First-principles data

formula & functional & remark & zero-point correction to the energy relative to the free gas (at the transition state for passing through) [eV] \\
\hline
one Ne atom on free-standing graphene with a trivacancy & r²SCAN+rVV10 & - & 0.049 \\
one He atom on free-standing monolayer 1H-WS2 with a vacancy of one W and three of its S neighbours (cut from the upper face) & r²SCAN+rVV10 & the defect has reconstructed, with an atom moved to another site & 0.074 \\